{"formula": "RbCuH2", "sg": "Fd-3m", "xc": "r2SCAN", "Debye temperature derived from elastic moduli [K]": 330.3}
{"formula": "Pb6S2SeTe3", "sg": "C2", "case": "Vac_S^0 defect (site 2 of 2), supercell size: 36 atoms, reference: pure elements", "xc": "PBEsol", "formation energy [eV]": 2.2}
{"formula": "IrRh2Co5", "sg": "I4/mmm", "xc": "r2SCAN", "E_form [eV atom⁻¹]": 0.0}
{"formula": "Cd4FeOSe4", "sg": "I-4", "case": "H_i^0 defect, supercell size: 30 atoms, reference: pure elements", "xc": "LDA", "remark": "doubtful: it includes the strain energy of another functional's geometry", "formation energy [eV]": 0.1}
{"formula": "LaCu2", "sg": "I4_1/amd", "xc": "r²SCAN+SOC", "density of states N(E) averaged over approximately E_F ± 0.2 eV [states/eV per atom]": 0.622}
{"formula": "scandium orthotantalate", "sg": "P2/m", "case": "freestanding sheet, 2 ML", "xc": "HISS+SOC", "spectral absorptance of the suspended film at a wavelength of 589 nm [%]": 0.000, "spectral absorptance of the suspended film at a wavelength of 193 nm [%]": 2.276}
{"formula": "HfPt2", "sg": "I4/mmm", "case": "(101) surface, 12.7 Å film", "xc": "HSE06", "density of states N(E) averaged over approximately E_F ± 0.2 eV [states/eV per atom]": 0.327}
{"formula": "TiMnIrGe", "sg": "F-43m", "case": "Vac_Ti^0 defect, periodic cell with 32 atoms", "xc": "PBEsol", "remark": "doubtful: the moment doesn't fit the electron count, so bands are partly filled on this k-mesh", "total spin magnetic moment of the cell [Bohr magnetons]": 3.778, "maximum spin magnetic moment on a single atom [Bohr magnetons]": 1.208}
{"formula": "stannic sulfide", "sg": "R-3m", "case": "freestanding sheet, 3 ML", "xc": "r²SCAN+D3(BJ)", "VBM depth below vacuum [eV]": 7.0, "experiment": "SnS2 (P-3m1): ionisation energy = 6.44 eV (single crystal, 300 K, slight surface contamination, possible band bending, XPS)"}
{"formula": "ScTi3Co6Ni2", "sg": "R3m", "xc": "PBEsol", "remark": "doubtful: the cell and its end members may not have kept one structure", "mixing enthalpy with respect to R3m ScTi3Co8 and R3m ScTi3Ni8 [meV per atom]": 12.83}
{"formula": "Ta5Ru", "sg": "C2/m", "case": "(100) surface, 19.4 Å film", "xc": "OFR2", "density of states N(E) averaged over approximately E_F ± 0.2 eV [states/eV per atom]": 0.852}
{"formula": "titanium(IV) telluride", "sg": "P6_3mc", "case": "freestanding sheet, 4 ML", "xc": "r²SCAN+D3(BJ)-ATM+SOC", "density of states N(E) averaged over approximately E_F ± 0.2 eV [states/eV per atom]": 0.442}
{"formula": "HfZr2TiS8", "sg": "P2", "case": "freestanding sheet, 1L", "xc": "HSE06+D3", "calculated minimum direct energy gap [eV]": 1.659}
{"formula": "HfTiCrSi2", "sg": "Cmmm", "xc": "optB86b-vdW", "density of states N(E) averaged over approximately E_F ± 0.4 eV [states/eV per atom]": 0.583}
{"formula": "BaSiSe3", "sg": "C2/m", "case": "(001) surface, 10.7 Å film", "xc": "vdW-DF3-opt1", "EA [eV]": 2.8}
{"formula": "ZrTa5Al2C4", "sg": "P-3m1", "xc": "mTASK", "density of states N(E) averaged over approximately E_F ± 0.4 eV [states/eV per atom]": 0.218}
{"formula": "FePt2", "sg": "P-62m", "case": "(10-10) facet, 19.1 Å thin film", "xc": "r2SCAN", "γ_surf [J/m2]": 1.9}
{"formula": "Ba3MgFe2O9", "sg": "P-3m1", "case": "Ru_Fe defect, site fraction 1/6", "xc": "HSE06", "calculated largest E_g near the Fermi energy [eV]": 1.051, "calculated occupied-unoccupied gap [eV]": 1.051, "total spin magnetic moment of the cell [Bohr magnetons]": 0.000, "maximum spin magnetic moment on a single atom [Bohr magnetons]": 2.813}
{"formula": "Y2Pd2In", "case": "(100) film, about 8 Å thick, with Cu for the outermost Pd", "xc": "HSE06", "calculated band gap [eV]": 0.0}
{"formula": "Pb2CdS3", "sg": "Immm", "xc": "PBEsol", "calculated minimum direct energy gap [eV]": 1.080}
{"formula": "YPt2Ga", "case": "(10-10) thin film, thickness ≈ 11 Å, indices referred to the ordered cell, Au substituted for the outermost Pt", "xc": "PBEsol", "WF [eV]": 3.7}
{"formula": "Pb5SSe2Te2", "sg": "Imm2", "case": "(100) facet, 8.8 Å thin film", "xc": "r2SCAN", "γ_surf [J/m2]": 0.3}
{"formula": "Y2ZnAl", "sg": "Fm-3m", "case": "Mg_Zn defect, site fraction 1/8", "xc": "r²SCAN+D3(BJ)-ATM", "substitutional energy [eV]": 0.3}
{"formula": "K2HgSnSe4", "sg": "I-42m", "case": "Vac_Hg^0 defect, supercell size: 32 atoms, reference: pure elements", "xc": "LDA", "remark": "doubtful: it includes the strain energy of another functional's geometry", "formation energy [eV]": 2.9}
{"formula": "B20 ruthenium monosilicide", "case": "Rh_Ru defect, site fraction 1/16", "xc": "SevenNet-l3i5 (machine-learned potential)", "substitutional energy [eV]": -0.4}
{"formula": "c-boron monophosphide", "xc": "PBEsol", "lattice constant a [Å]": 4.521, "ρ_calc [g/cm3]": 3.003, "average distance from each atom to its closest neighbor [Å]": 1.958, "mean nearest-neighbour (NN) distance of phosphorus for a coordination number of 4 [Å]": 1.958, "experiment": "a = 4.537 Å (zinc blende), density = 2.9 g/cm³ (cubic, 298 K)"}
{"formula": "Sc2InN3", "sg": "Pmmn", "xc": "BEEF-vdW", "calculated minimum direct energy gap [eV]": 1.083}
{"formula": "HfTa2Cr8Al", "sg": "P3m1", "case": "Vac_Cr^0 defect (site 1 of 4), periodic cell with 36 atoms", "xc": "r2SCAN", "mean outward NN displacement Δr around the defect [Å]": -0.039, "largest displacement magnitude among host-lattice atoms [Å]": 0.072}
{"formula": "AcLaS4", "sg": "Cm", "case": "(010) facet, 12.9 Å thin film", "xc": "PBEsol", "VBM depth below vacuum [eV]": 4.6}
{"formula": "Cs2NiBrCl5", "sg": "I4mm", "xc": "PBEsol", "Hill shear modulus [GPa]": 6.39, "E_VRH [GPa]": 16.25, "elastic constant C11 [GPa]": 22.60, "elastic constant C12 [GPa]": 6.07}
{"formula": "GaAl4As2Sb3", "sg": "I-4m2", "case": "(100) facet, 6.3 Å thin film", "xc": "r2SCAN", "γ_surf [J/m2]": 0.7}
{"formula": "MnGaSi", "sg": "I4/mmm", "xc": "r²SCAN+rVV10", "calculated band gap [eV]": 0.0}